First-principles data

G0W0@ωB97X-D3(BJ)//ωB97X-D3(BJ) run on gaseous AsH2(hmds), name: (bis(trimethylsilyl)amino)arsine finished: EB of occupied level 1 (numbered from the HOMO, degenerate levels grouped) = 9.0 eV, EB of occupied level 2 (numbered from the HOMO, degenerate levels grouped) = 9.5 eV, EB of occupied level 3 (numbered from the HOMO, degenerate levels grouped) = 10.7 eV, EB of occupied level 4 (numbered from the HOMO, degenerate levels grouped) = 11.4 eV, EB of occupied level 5 (numbered from the HOMO, degenerate levels grouped) = 12.0 eV, EB of occupied level 6 (numbered from the HOMO, degenerate levels grouped) = 12.7 eV
r2SCAN molecular dynamics run on initially clean MgO(100) in which O is replaced by 2 F, 5.7 per square nanometre, recoil ejection of Mg from the surface, Mg kicked along the outward surface normal, bonded by 3 Mg-O and 2 Mg-F bonds, 2.27 Å beneath the topmost atom, 1.41 nm² supercell, T = 0 K (remark: not checked against measurements; from the kinematics of one elastic head-on hit from behind, so not a sputtering threshold) finished: kinematic minimum of the He ion energy for producing the threshold recoil = 27.9 eV, kinematic minimum of the Ne ion energy for producing the threshold recoil = 13.7 eV, kinematic minimum of the Ar ion energy for producing the threshold recoil = 14.4 eV, kinematic minimum of the Kr ion energy for producing the threshold recoil = 19.4 eV, kinematic minimum of the Xe ion energy for producing the threshold recoil = 25.7 eV, lowest primary electron energy able to impart the threshold recoil = 133 keV
HISS run on low quartz (SiO2), Li interstitial adjacent to C at the O position, spin-polarized, total moment 1 μB at charge state +2 and 2 μB at charge state +1, not the lowest-energy structure but a metastable one at charge state +1 (remark: one charge is never the lowest (negative U); the pair isn't bound at some charges; one vibration describes it poorly; from an extrapolated curve; such barriers missed their lab check, and real ones can be far lower) finished: electron capture barrier Eb (classical, CCD, initial charge state q = +2) = 0.07 eV, Marcus barrier for conduction-band electron capture by the +2 charge state = 0.19 eV
r2SCAN+rVV10 run on β-Si3N4(0001) with 6.0 NH2/nm² and 6.0 NH/nm², band of the Si-N stretch of NH2 bonded to Si (mixed with the motion of the slab's own bonds; 2 modes per cell) at the reacting site after the step N-H* + RuCp2 → N-Ru(C5H5)* + CpH, computational cell 1.5 nm² in area (remark: the product may have lower forms) finished: mean bond length ⟨r⟩ of the stretching bonds = 1.715 angstrom, interatomic force constant along the bond axis, from the Cartesian Hessian = 21.4 eV/Å², assigned motion's contribution to the vibrational band = 68 %
r2SCAN+rVV10 run on one Mn atom on a free-standing trigonal-prismatic (1H) MoSe2 monolayer with two adjacent Se top-bottom pairs missing, at the saddle point for penetration through the sheet (remark: the path didn't fully converge) finished: energy cost of deforming the sheet = 1.09 eV
PBEsol on HSE06 geometries run on 4H-SiC, Mg at the Si position adjacent to Al at the Si position, 4H, charge state 0, S = 3/2, hexagonal and quasi-cubic Si sites, approximately Cs symmetry (remark: such values missed their lab check; not corrected for spin contamination; values under 150 MHz may be the supercell's) finished: spin-spin contribution to the zero-field splitting D = 141 MHz, spin-spin ZFS parameter abs(ESS) = 12 MHz
DD-PBE0 on HSE06 geometries run on wurtzite AlN (space group P63mc), Ca on Al's site next to Ge on Al's site, charge -1, spin 1/2, about C1 symmetry, nucleus: Al with 4 N at 1.81 to 1.92 Å, 3.28 Å from the atom with the most spin (remark: this charge is never the stable one) finished: ²⁷Al quadrupolar coupling constant = -4.88 MHz, N↑ − N↓ in the atom's Voronoi cell = 0.012 electrons
HISS run on Ga on Al's site near the interface of amorphous Al2O3 on amorphous InGa3Zn2O8, 1.2 Å into the amorphous Al2O3 from interface 2, at a site bonded to 4 O, Fermi level at the VBM of amorphous InGa3Zn2O8, against α-Ga and fcc Al (remark: one site in one model; includes a wider rearrangement of the stack; a hybrid's energy for a metal is a doubtful reference; not checked against measurements) finished: defect formation energy in charge state 0 = 2.91 eV
TASK on r2SCAN geometries run on F-43m SiGe containing 3.7×10²⁰ cm⁻³ of Cd_Ge defects (1.56% of Ge sites), ordered-alloy model without spin-orbit coupling, periodic arrangement of neutral dopant atoms, undoped bulk r2SCAN cell dimensions (remark: not checked against measurements; its carriers are neither clearly free nor bound; the valence band edge is ill-defined) finished: shift of the lowest minority-spin VBM-derived level upon doping = -0.314 eV, minority-spin spectral weight of the lowest level of the split valence band edge = 38 %, ΔE_VBM (doped − undoped, 2nd-lowest sublevel, minority spin) = 0.314 eV, spectral weight of the second-lowest minority-spin level derived from the valence-band edge = 60 %
CCSD(T)//ωB97X-D3(BJ) run on gas-phase ion-pair formation e⁻ + GeCl3(SMe) → GeCl3⁻ + SMe⁺ (rearranged) + e⁻ (remark: not checked against measurements) finished: thermodynamic threshold energy at 0 K = 7.16 eV
RPBE ΔSCF on r2SCAN+rVV10 geometries run on adsorbate-free W(110), surface W atom (bonded to 10 W, and to C and Ru of the adsorbate; 0.1 Å above the adsorbate-free surface's top heavy atom) beside intact adsorbed RuCp2, areal coverage of 0.88 per square nanometer (remark: its lab check passed, but had no case like this; partly dissociated, with a bond stretched by over 18%) finished: W 4f7/2 core-level binding energy relative to EF (calibrated against one experimental peak) = 31.32 eV, W 4f7/2 BE shift from the substrate signal = -0.07 eV
PBEsol on HSE06 geometries run on cubic C (space group Fd-3m), substitutional S dopant, charge +1, spin 1/2, about C3v symmetry, nucleus: C with 4 C at 1.53 to 1.56 Å, 2.45 Å from the atom with the most spin, mean of 3 alike finished: A_iso(¹³C) = 40.5 MHz, axial component b of the carbon-13 hyperfine tensor (A∥ = a + 2b) = 0.99 MHz, N↑ − N↓ in the atom's Voronoi cell = 0.027 electrons
LAK on r2SCAN geometries run on amorphous 1:4:1 indium-gallium-zinc oxide, O atom (neighbours Ga at 1.95 Å (which has 4 O), Ga at 2.02 Å (5 O), Zn at 2.03 Å (4 O), Ga at 2.09 Å (5 O); 2.08 Å from the defect) at an O vacancy holding one H (charge -1; as H on metal; the missing O was bonded to 1 In, 1 Ga and 2 Zn; nearest metals Zn at 1.9 Å, Zn at 2.0 Å, Ga at 2.2 Å, In at 2.2 Å and Ga at 3.4 Å) (remark: such values missed their lab check; a learned potential made the glass; metals trap two of the electrons, and in HSE06 such forms are almost never as stable as charge +1; includes a lasting rearrangement of the glass) finished: C_Q(¹⁷O) = 1.78 MHz, asymmetry parameter η of the electric field gradient tensor = 0.31
transition-state theory on PBEsol with r2SCAN+rVV10's prefactor run on single Nb adatom at a square-microfacet (A-type) step on the Ag(111) surface (remark: the same calculation in r2SCAN+rVV10 missed its lab check on barriers; the adatom is metastable, as it's lower once it enters or rearranges the surface; the prefactor is assumed, and may be tenfold off; only a scale, as the barrier is under 3 kT) finished: exchange rate per path for step descent at 25 °C = 5.4e+10 s⁻¹, exchange rate per path for step descent at 100 °C = 9.7e+10 s⁻¹, exchange rate per path for step descent at 250 °C = 1.9e+11 s⁻¹, exchange rate per path for step descent at 400 °C = 2.7e+11 s⁻¹
PBEsol ΔSCF on HSE06 geometries run on amorphous Al2O3 film on amorphous In3GaZn2O8, O atom (bonded to 2 Al at 1.76 to 1.84 Å and 1 Ga at 1.80 Å; 2.8 Å from the defect's centre; 0.2 Å into the amorphous Al2O3 from the interface) at an O vacancy with added F (charge +1; 1.2 Å into the amorphous In3GaZn2O8 from the interface) in a stack (remark: atoms' shifts narrowly missed their lab check; one small model of the interface) finished: O 1s core-level shift (CLS) referenced to the same atom in the defect-free cell = 0.58 eV, O 1s core-level shift in the initial-state approximation, with respect to the same atom in the absence of the defect = 0.58 eV, ΔEB^final(O 1s), screening term only, vs. the same atom without the defect = 0.00 eV
r2SCAN+rVV10//rev-vdW-DF2 run on Ta(CH3OH)(CH3O)3N* → Ta(CH3O)3N* + CH3OH* on TaN(10-11) (ε phase, N-term.) (remark: this method puts whole depositions too far uphill) finished: reaction energy E_rxn, non-interacting separate adsorbates = -0.72 eV
r2SCAN run on an O vacancy near the interface of amorphous Y2O3 on amorphous SiO2, 5.6 Å into the amorphous SiO2 from interface 1, at a site bonded to 2 Si, Fermi level at the VBM of amorphous Y2O3, against O2 molecules (remark: one site in one model; includes a wider rearrangement of the stack; not checked against measurements) finished: defect formation energy in charge state +1 = 5.27 eV
r2SCAN run on amorphous In-Zn oxide (In:Zn = 5:1), In atom (bonded to 5 O; 3.15 Å from the defect) at interstitial H (charge -1; as H on metal; nearest metals Zn at 1.7 Å, In at 1.9 Å, In at 2.3 Å, In at 3.1 Å and In at 3.4 Å) (remark: such values missed their lab check, which had only other elements; a learned potential made the glass; usually not the lowest form at this charge) finished: ¹¹⁵In quadrupole coupling C_Q (eQV_zz/h) = 146 MHz, asymmetry parameter η of the electric field gradient tensor = 0.58
HSE06 ΔSCF on r2SCAN+rVV10 geometries run on bare monoclinic ZrO2(-111), C atom (bonded to 2 O and C, and to O of the surface) of intact adsorbed CF3COOH, coverage 0.75 per nm² (remark: not checked against measurements; at best metastable, as a reacted form is lower; a bond of the surface opens) finished: C 1s binding energy minus that of C bonded to 2 O and C in gaseous CF3COOH = -1.80 eV
HSE06 run on cassiterite (SnO2), Sc at the Sn position, charge 0, spin 1/2, about Cs symmetry, nucleus: Sn with 6 O at 2.05 to 2.07 Å, 4.84 Å from the atom with the most spin, mean of 2 alike (remark: the isotropic part lacks core polarization) finished: tin-119 hyperfine tensor eigenvalue with the smallest absolute value = 16.5 MHz, principal ¹¹⁹Sn hyperfine coupling constant of intermediate magnitude = 19.4 MHz, largest-magnitude ¹¹⁹Sn A-tensor principal component = 19.4 MHz
HSE06 run on cubic Y2O3 (space group Ia-3), Sb at the Y position, most favourable atomic arrangement for each defect charge (remark: its two charges lie on unlike sites or axes; not checked against measurements) finished: thermodynamic transition level ε(0/-2) relative to the valence band maximum at a hydrostatic volumetric strain of -1.5% = 4.582 eV, thermodynamic transition level ε(0/-2) relative to the valence band maximum at a hydrostatic volumetric strain of +1.5% = 4.415 eV, ε(0/-2) − E_VBM at -2% (001) biaxial strain, lowest-energy orientation = 4.566 eV, ε(0/-2) − E_VBM at +2% (001) biaxial strain, lowest-energy orientation = 4.309 eV, CTL (0/-2) from the valence band edge at -1% strain, [110] uniaxial loading, most favourable orientation = 4.501 eV, CTL (0/-2) from the valence band edge at +1% strain, [110] uniaxial loading, most favourable orientation = 4.460 eV
PBEsol ΔSCF on r2SCAN+rVV10 geometries run on dimerized Si(100) (2×1) with a monolayer of H, one on each dimer atom, N atom (in C3H8N; bonded to 2 C, and to Si of the surface) of the adsorbed product of the step Si-H* + Hf(NEtMe)4 → Si-NEtMe* + HfH(NEtMe)3, areal coverage of 0.85 per square nanometer (remark: not checked against measurements; the product may have lower forms) finished: EB(N 1s) − EB(N 1s of N bonded to 2 C and one Hf in gaseous TEMAH) = -0.10 eV
LAK on r2SCAN geometries run on a-GaZnO (Ga:Zn = 2:1), O atom (bonded to 2 Ga and 1 Zn; 3.02 Å from the defect) at an O vacancy holding one H (charge -1; as H on metal; the missing O was bonded to 3 Ga; nearest metals Ga at 1.7 Å, Ga at 1.8 Å, Ga at 2.2 Å, Zn at 2.9 Å and Ga at 3.1 Å) (remark: such values missed their lab check; a learned potential made the glass; metals trap two of the electrons) finished: C_Q(¹⁷O) = 5.37 MHz
harmonic transition-state theory on optB88-vdW//rev-vdW-DF2 run on reaction Co(tmeda)Cl2* → Co(CH3N(CH3)CH2CHN(CH3)CH3)Cl2* + H* on Si-terminated CoSi2(111) precovered with 8.1 Cl per nm², 1.49 nm² cell, tmeda: tetramethylethylenediamine (remark: the same calculation in rev-vdW-DF2 missed its lab check on clean surfaces' barriers; the barrier may be far too high, as the path may not begin at the reactant's lowest pose; the surface itself rearranges; may be too fast, as any rise to the separated fragments isn't counted) finished: log10 of the reactive sticking probability at 300 °C, assuming no blocking by the layer = -15.4